Simulation summary

compound	space group	system	theory	remark	E_surf [J/m²]
cubic ruthenia (RuO₂)	Pa-3, No. 205	(110) surface plane, d_slab = 6.8 Å	r2SCAN meta-GGA	doubtful: it includes the strain energy of another functional's geometry	1.9